Calculated properties

- free-standing ZrO2 slab (parent phase: tetragonal P42/nmc, orientation: (112), cation layers: 8), H2O adsorbed on both surfaces at 4 per 37 Å² each, indexed to lattice parameters 3.6, 3.6 and 5.2 Å: r²SCAN+rVV10 (remark: not checked against measurements; it may have no barrier to the lower form; only metastable) avg. bond length of surface O (CN = 3) 2.09 Å, Bader partial charge averaged over surface oxygen atoms bridging 3 cations -1.29 e, mean d(M–OH) for surface OH bonded to 1 cation 2.18 Å, mean QTAIM charge of surface OH with 1 nearest-neighbour cation -0.69 e, average M–OH bond length for surface OH coordinated to 3 cations 2.37 Å, average Bader charge of surface OH bonded to 3 cations -0.71 e
- a free-standing (100) film of 8 cation layers cut from tetragonal (P42/nmc) Hf0.5Zr0.5O2, indexed on a 3.6 × 3.6 × 5.2 Å cell, Hf and Zr in alternate planes, with 5 H2O taken up on each face per 37 Å² cell: r²SCAN+rVV10 (remark: not checked against measurements; some molecules are loosely bound and turn easily; sensitive to the arrangement of H) avg. O bond length (O CN = 3, higher-E_vac side) 2.08 Å, mean Bader charge on O atoms coordinated to 3 cations on the higher-vacuum-level face -1.30 e, avg. bond length of OH bound to 1 cation (higher-E_vac face) 2.03 Å, ⟨q_Bader⟩ for OH coordinated by 1 cation on the higher-E_vac surface -0.68 e, average bond length of OH bonded to 3 cations on the surface with the higher vacuum level 2.32 Å, avg. Bader charge of 3-fold cation-coordinated OH on the slab face with higher E_vac -0.70 e
- free-standing HfO2 slab (parent phase: tetragonal P42/nmc, orientation: (101), cation layers: 5), indices based on a 3.6 × 3.6 × 5.2 Å unit cell, 2×1 in-plane supercell, no adsorbates: r²SCAN+rVV10 (remark: not checked against measurements) avg. bond length of surface O (CN = 3) 2.22 Å, Bader partial charge averaged over surface oxygen atoms bridging 3 cations -1.34 e, avg. bond length of surface O (CN = 4) 2.19 Å, Bader partial charge averaged over surface oxygen atoms bridging 4 cations -1.33 e